DFT results

r2SCAN+SOC predicts that Pt-site Pb (Pb_{Pt}) in L12 TiPt3 (site fraction 1/24) has a DOS near E_F (about ±0.4 eV) of 0.885 states/eV per atom.